Simulation summary

[r2SCAN+D3(BJ)] triclinic strontium gallium nitride (Sr3Ga3N5) (P-1), neutral missing N atom (VN) (site 2 of 5), 44-atom cell: total spin magnetic moment of the cell = 1 Bohr magnetons, highest spin moment of any atom = 0.084 Bohr magnetons
[DFT-PBEsol] 2H delafossite CuAlO2, substitutional Co impurity at the Cu site (CoCu), 1 in 8: total spin magnetic moment of the cell = 2 Bohr magnetons, highest spin moment of any atom = 1.706 Bohr magnetons
[DFT-r2SCAN] Mg3Zn3S4Se2 (Cm), P substituting for Se (next to 2 Mg and 2 Zn), 1 in 6: total spin magnetic moment of the cell = 1 Bohr magnetons, highest spin moment of any atom = 0.415 Bohr magnetons
[DFT-PBEsol] rhombohedral scandium indium aluminum nitride (ScIn2AlN4) (R3m), substitutional Zn impurity at the Al site (ZnAl), 1 in 4: total spin magnetic moment of the cell = 0.925 Bohr magnetons, highest spin moment of any atom = 0.128 Bohr magnetons
[DFT-PBEsol] B3 BeS, substitutional Bi impurity at the Be site (BiBe), 1 in 16 (remark: doubtful: the moment doesn't fit the electron count, so bands are partly filled on this k-mesh): total spin magnetic moment of the cell = 0.778 Bohr magnetons, highest spin moment of any atom = 0.089 Bohr magnetons
[r2SCAN+rVV10] tetragonal Ba3SiO5 (I4/mcm), substitutional Cr impurity at the Si site (CrSi), 1 in 4: total spin magnetic moment of the cell = 2 Bohr magnetons, highest spin moment of any atom = 1.558 Bohr magnetons
[SOGGA11] monoclinic gadolinium zinc oxide (Gd2ZnO4) (C2/m), substitutional Ag impurity at the Zn site (AgZn), 1 in 4: total spin magnetic moment of the cell = 57 Bohr magnetons, highest spin moment of any atom = 6.789 Bohr magnetons
[DFT-r2SCAN] scheelite-type LuVO4, substitutional Dy impurity at the Lu site (Dy_{Lu}), 1 in 4: total spin magnetic moment of the cell = 5 Bohr magnetons, highest spin moment of any atom = 4.859 Bohr magnetons
[DFT-PBEsol] orthorhombic NaHCN2 (Pbcm), substitutional Ga impurity at the C site (GaC), 1 in 8: total spin magnetic moment of the cell = 1 Bohr magnetons, highest spin moment of any atom = 0.459 Bohr magnetons
[DFT-r2SCAN] rhombohedral scandium indium aluminum nitride (Sc3In2Al2N7) (R-3m), substitutional Zn impurity at the In site (ZnIn), 25% Zn: total spin magnetic moment of the cell = 0.992 Bohr magnetons, highest spin moment of any atom = 0.350 Bohr magnetons
[DFT (LDA)] trigonal potassium sodium titanium fluoride (KNaTiF6) (P312), neutral K self-interstitial (K_{i}), 27-atom cell: total spin magnetic moment of the cell = 1 Bohr magnetons, highest spin moment of any atom = 0.298 Bohr magnetons
[r2SCAN+D3(BJ)] orthorhombic strontium aluminum sulfide (SrAl2S4) (Cccm), substitutional Zn impurity at the Al site (ZnAl), 1 in 12 (remark: doubtful): total spin magnetic moment of the cell = 0.500 Bohr magnetons, highest spin moment of any atom = 0.100 Bohr magnetons
[DFT-PBEsol] Sn3PtS7Te (R3m), Cr substituting for Pt, 1 in 4: total spin magnetic moment of the cell = 2.022 Bohr magnetons, highest spin moment of any atom = 2.473 Bohr magnetons
[r2SCAN+rVV10] cubic CsCdCl3 (Pm-3m), neutral missing Cd atom (VCd), 40-atom cell (remark: doubtful: the moment doesn't fit the electron count, so bands are partly filled on this k-mesh): total spin magnetic moment of the cell = 0.606 Bohr magnetons, highest spin moment of any atom = 0.032 Bohr magnetons
[DFT-PBEsol] monoclinic SiO2 (P21), substitutional Pd impurity at the Si site (PdSi) (site 2 of 2), 1 in 16: total spin magnetic moment of the cell = 2 Bohr magnetons, highest spin moment of any atom = 0.715 Bohr magnetons
[DFT-r2SCAN] Mg2PN3 (Cmc21), Co substituting for Mg, 1 in 12: total spin magnetic moment of the cell = 3 Bohr magnetons, highest spin moment of any atom = 2.452 Bohr magnetons
[DFT-PBEsol] trigonal magnesium zinc telluride (MgZn5Te6) (P3m1), substitutional Al impurity at the Zn site (AlZn) (site 2 of 5), 1 in 15 (remark: doubtful): total spin magnetic moment of the cell = 0.067 Bohr magnetons, highest spin moment of any atom = 0.009 Bohr magnetons
[r2SCAN+rVV10] chalcopyrite CuInTe2, substitutional Co impurity at the Cu site (CoCu), 1 in 8 (remark: doubtful: the moment doesn't fit the electron count, so bands are partly filled on this k-mesh): total spin magnetic moment of the cell = 2.234 Bohr magnetons, highest spin moment of any atom = 1.992 Bohr magnetons
[DFT-PBEsol] perovskite YScO3, substitutional Fe impurity at the Sc site (FeSc), 25% Fe (remark: doubtful: two programs disagree under PBEsol): total spin magnetic moment of the cell = 5 Bohr magnetons, highest spin moment of any atom = 3.882 Bohr magnetons
[DFT (LDA)] Ca2Ru3O8 (P1), Sb substituting for Ru (site 2 of 3), 1 in 6: total spin magnetic moment of the cell = 2.946 Bohr magnetons, highest spin moment of any atom = 0.682 Bohr magnetons
[DFT-PBEsol] monoclinic In5P3S3 (Pm), substitutional Zn impurity at the In site (ZnIn) (next to 1 P and 3 S), 1 in 15 (remark: doubtful: the moment doesn't fit the electron count, so bands are partly filled on this k-mesh): total spin magnetic moment of the cell = 0.667 Bohr magnetons, highest spin moment of any atom = 0.238 Bohr magnetons
[BEEF-vdW] triclinic molybdenum platinum nitride (MoPt7N16) (P1), close pair: total spin magnetic moment of the cell = 2.07 Bohr magnetons, highest spin moment of any atom = 0.906 Bohr magnetons
[DFT (LDA)] davemaoite (CaSiO3) (Pm-3m), substitutional Y impurity at the Ca site (YCa), 12.5% Y (remark: doubtful): total spin magnetic moment of the cell = 0.000 Bohr magnetons, highest spin moment of any atom = 0.000 Bohr magnetons
[TM] monoclinic K2YSbTe4 (P2/m), neutral missing Y atom (VY), 32-atom cell (remark: doubtful: the moment doesn't fit the electron count, so bands are partly filled on this k-mesh): total spin magnetic moment of the cell = 2.549 Bohr magnetons, highest spin moment of any atom = 0.122 Bohr magnetons